Computed values

Crystal; Symmetry; System; Theory; Remark; Result; experiment
half-Heusler NbCoSb; -; +1.6% biaxial strain in the (001) plane; r²SCAN; doubtful: the average over energy may be far from the value at the Fermi level itself, and can even change the other way; density of states within about 0.2 eV of the Fermi energy 1.460 states/eV per atom; -
AgAuS; Fddd, no. 70; -2.4% biaxial strain in the (001) plane; PBEsol; -; V/N 20.1 Å3/atom; -
zinc-blende AlP; F-43m; +1.5% biaxial strain in the (001) plane; PBE; without LO-TO splitting; highest optical phonon frequency at Γ 421 cm^-1; unstrained AlP (F-43m): zone-centre TO phonon = 54.6 meV (300 K)
Pt4Pd3NiSi8; Pm, no. 6; +1% biaxial strain in the (001) plane; r²SCAN; doubtful; E_strain 2.694 meV atom⁻¹; -
NaCl-type CeC; -; on the lattice of CeN; PBEsol; -; "mean nearest-neighbour (NN) spacing 2.494 Å; ⟨d⟩ from the C site to its 6 NNs 2.494 Å"; -
KGdCr2O6; P4/mmm, no. 123; -1.5% biaxial strain in the (001) plane; PBE; -; "density of states within about 0.2 eV of the Fermi energy 0.538 states/eV per atom; spin polarization near the Fermi level 99.97 %; largest on-site spin moment 6.792 μ_B; E_strain 5.209 meV atom⁻¹; mean in-plane stress (negative in compression) -4.120 GPa"; -
ordered InP0.2As0.8; Cm, no. 8; -; r²SCAN; -; "unit-cell parameter a 14.23 Å; lattice constant b 4.294 Å; lattice constant c 10.51 Å; crystallographic density Dx 5.380 g/cm³; mean nearest-neighbour (NN) spacing 2.612 Å; interaxial angle β in the conventional cell 119.5 deg"; -
α-BeBr2; -; -; r2SCAN+D3(BJ); -; electron effective mass m* 0.54 m_0; -
BaVO2S; Pmm2, no. 25; +2.25% uniaxial strain along [010], other dimensions held; rev-vdW-DF2; -; "density of states within about 0.2 eV of the Fermi energy 0.446 states/eV per atom; spin polarization near the Fermi level 78.15 %; largest on-site spin moment 0.744 μ_B"; -
Sr2BiTaO6; R-3, no. 148; +3% biaxial strain in the (0001) plane; PBEsol; -; "lowest q = 0 optical phonon frequency ν_opt (minus sign if imaginary) -28.16 cm^-1; mean electronic dielectric constant ε∞ 5.650; n_avg (long-wavelength limit, mean over directions) 2.377; optical anisotropy Δn (ne − no) -0.086"; -
Y4GaSb; R-3m; -; PBEsol; -; formation energy -0.50 eV atom⁻¹; -
Ge3Si3N8; R3; -; PBE+D3; doubtful; hole effective mass (harmonic mean over directions) 1.472 m_0; -
half-Heusler HfNiSi; -; +2.25% uniaxial strain along [001], other dimensions held; RPBE; -; "E_strain 6.260 meV atom⁻¹; stress along the uniaxial loading direction (positive for tension) 5.274 GPa"; -
Ge2BiSbTe5; P1, no. 1; P1 order with 33% unlike pairs; LDA; doubtful: it includes the strain energy of another functional's geometry; relative energy E_rel (reference: Cm ordering) -2.583 meV atom⁻¹; -
HfNbTa2Mo4; P4/mmm, no. 123; -; r²SCAN; -; V/N 17.0 Å3/atom; -
GeTiO4; P-6m2, no. 187; on the lattice of GeSiO4; PBEsol; doubtful; mean nearest-neighbour (NN) spacing 1.667 Å; -